The reaction O-H* + Hf(NMe2)4 → O-Hf(NMe2)3* + HNMe2 (Hf(NMe2)4 = tetrakis(dimethylamido)hafnium) at a full inhibitor layer of isopropanol (bound by iPrOH + OH* → C3H7O* + H2O; 5.0 per nm²), less one molecule per cell, on amorphous HfO2 with 6.7 OH per nm² (1.19 nm² cell) was studied in optB88-vdW//r2SCAN+rVV10 (remark: not checked against measurements; one patch of a glass that a learned potential made), where its transition-state level, with the zero of energy at the separated reactants equals 1.51 eV, its E_a from the adsorbed state equals 2.45 eV, its transition-state destabilization by the inhibitor (positive if raised), inhibited minus uninhibited surface at their respective best sites equals 3.53 eV, its final-state energy with products adsorbed, relative to reactants at infinite separation equals 0.76 eV and its reaction energy from the separated reactants to the separated products equals 0.64 eV.

Within r2SCAN+rVV10, the reaction [C2H3O2]* + RuCpEt(CO)2 → [C2H3O2]Ru(C5H5)Et(CO)* + CO (RuCpEt(CO)2 = dicarbonyl(cyclopentadienyl)(ethyl)ruthenium) at a full inhibitor layer of acetic acid (bound by AcOH → C2H3O2* + ½ H2; 5.6 per nm²) on bare TiN(100) (1.78 nm² cell) (remark: not checked against measurements; from a constrained structure, not a true saddle) is found to have a transition-state level, with the zero of energy at the separated reactants of 4.70 eV and an E_a from the adsorbed state of 5.17 eV.

Within r2SCAN+rVV10, the reaction MoO2(acac)2 → MoO(acac)2* + O* (MoO2(acac)2 = bis(acetylacetonato)dioxomolybdenum) on bare Ru(0001) surface (cell footprint 1.57 nm²) (remark: this method missed its lab check on barriers; an unconfirmed saddle) is found to have a transition-state level, with the zero of energy at the separated reactants of -3.73 eV.

Within optB88-vdW//r2SCAN+rVV10, the reaction HfCl4 → HfCl3* + Cl* at a full inhibitor layer of aniline (bound by aniline → C6H6N* + ½ H2; 2.7 per nm²) on bare W(110) (1.48 nm² cell) (remark: not checked against measurements; from a constrained structure, not a true saddle; the top may be a constrained point on the way into the layer) is found to have a transition-state level, with the zero of energy at the separated reactants of -0.63 eV and a transition-state destabilization by the inhibitor (positive if raised), inhibited minus uninhibited surface at their respective best sites of 1.81 eV.

The reaction O-H* + Ru(EtCp)2 → O-Ru(EtCp)* + EtCpH (Ru(EtCp)2 = bis(ethylcyclopentadienyl)ruthenium) at a full inhibitor layer of phenylphosphonic acid (bound by PhPO3H2 + OH* → PC6H6O3* + H2O; 3.4 per nm²), less one molecule per cell, on amorphous SiO2 with 4.1 OH/nm² (cell footprint 1.45 nm²) was studied in rev-vdW-DF2//r2SCAN+rVV10 (remark: not checked against measurements; from a constrained structure, not a true saddle; one patch of a glass that a learned potential made; the slab has a lower form), where its transition-state level, with the zero of energy at the separated reactants equals 1.79 eV and its E_a from the adsorbed state equals 2.54 eV.

Within rev-vdW-DF2//r2SCAN+rVV10, the reaction Ru(tmm)(CO)3 → Ru(CO)3* + tmm* (Ru(tmm)(CO)3 = tricarbonyl(trimethylenemethane)ruthenium) at a full inhibitor layer of butyltrihydroxysilane (bound by Si(nBu)(OH)3 → SiC4H11O3* + ½ H2; 5.4 per nm²), less one molecule per cell, on bare Cu(111) surface (cell footprint 1.48 nm²) (remark: not checked against measurements; a lower path may exist; a surface atom is drawn up, over an unknown barrier; from a constrained structure, not a true saddle; its electronic state is in doubt; the inhibitors move aside, over an unknown barrier; the reference layer relaxed to a lower form) is found to have a transition-state level, with the zero of energy at the separated reactants of 3.82 eV, an E_a from the adsorbed state of 4.15 eV and a transition-state destabilization by the inhibitor (positive if raised), inhibited minus uninhibited surface at their respective best sites of 3.82 eV.

Within optB88-vdW//r2SCAN+rVV10, the reaction [C4H10O3P]H* + Ru(EtCp)2 → [C4H10O3P]Ru(EtCp)* + EtCpH (Ru(EtCp)2 = bis(ethylcyclopentadienyl)ruthenium) at a full inhibitor layer of butylphosphonic acid (bound by BuPO3H2 + OH* → PC4H10O3* + H2O; 3.8 per nm²) on disordered RuO2 layer on Ru(0001), with 3.8 OH per nm² (a model of ruthenium's native oxide) (1.57 nm² cell) (remark: not checked against measurements; a spectator ligand has slipped on or left its metal; from a constrained structure, not a true saddle; its electronic state is in doubt; one patch of a glass that a learned potential made) is found to have a transition-state level, with the zero of energy at the separated reactants of 1.69 eV and an E_a from the adsorbed state of 2.82 eV.

Within rev-vdW-DF2//r2SCAN+rVV10, the reaction O-[C3H9Si]* + HfCl4 → O-HfCl3* + [C3H9Si]Cl at a full inhibitor layer of (dimethylamino)trimethylsilane (bound by SiMe3(NMe2) + H* → SiC3H9* + C2H7N; 3.3 per nm²), less one molecule per cell, on Si0.5Ge0.5(100), with OH on each dimer's Si and H on its Ge, on alternate sides of the row (1.22 nm² cell) (remark: not checked against measurements; one random arrangement of the alloy) is found to have a transition-state level, with the zero of energy at the separated reactants of 1.24 eV, an E_a from the adsorbed state of 2.12 eV, a final-state energy with products adsorbed, relative to reactants at infinite separation of 0.31 eV and a reaction energy from the separated reactants to the separated products of -0.03 eV.

The reaction HfCl4 → HfCl3* + Cl* at a full inhibitor layer of butylphosphonic acid (bound by BuPO3H2 → PC4H10O3* + ½ H2; 5.2 per nm²) on bare cubic TaN(100), distorted (1.54 nm² cell) was studied in r2SCAN+rVV10 (remark: not checked against measurements; a structure isn't fully relaxed; from a constrained structure, not a true saddle; its electronic state is in doubt; the ideal slab's distortion is peculiar to this cell), where its transition-state level, with the zero of energy at the separated reactants equals 6.01 eV and its E_a from the adsorbed state equals 6.54 eV.

The reaction MoO2Cl2 → MoO2Cl* + Cl* at a full inhibitor layer of (dimethylamino)trimethylsilane (bound by SiMe3(NMe2) → SiC5H14N* + ½ H2; 2.0 per nm²) on bare tetragonal W2N(001) (β-Mo2N structure type) (cell footprint 1.46 nm²) was studied in rev-vdW-DF2//r2SCAN+rVV10 (remark: not checked against measurements; from a constrained structure, not a true saddle; its electronic state is in doubt; the slab has a lower form), where its transition-state level, with the zero of energy at the separated reactants equals -4.27 eV, its E_a from the adsorbed state equals 1.13 eV and its transition-state destabilization by the inhibitor (positive if raised), inhibited minus uninhibited surface at their respective best sites equals 1.32 eV.

The reaction O-H* + Hf(NMe2)4 → O-Hf(NMe2)3* + HNMe2 (Hf(NMe2)4 = tetrakis(dimethylamido)hafnium) at a full inhibitor layer of butylphosphonic acid (bound by BuPO3H2 → PC4H10O3* + H*; 2.8 per nm²) on wz-CoO(0001) with 5.7 bridging OH nm⁻², as a model of the native oxide on cobalt (cell footprint 1.40 nm²) was studied in r2SCAN+rVV10 (remark: not checked against measurements; a surface atom is drawn up, over an unknown barrier; an unconfirmed saddle; other bonds change too; the true top may be higher), where its transition-state level, with the zero of energy at the separated reactants equals -0.96 eV and its E_a from the adsorbed state equals 0.02 eV.

Within HSE06-D3(BJ)//r2SCAN+rVV10, the reaction Si-H* + MoOCl4 → Si-(MoOCl4·H)* on Si(100)-(2×1), with one NH2 and one H on each dimer, and every NH2 on the same side of the row (1.18 nm² cell) (remark: r2SCAN+rVV10 missed its lab check on barriers) is found to have a transition-state level, with the zero of energy at the separated reactants of -0.61 eV.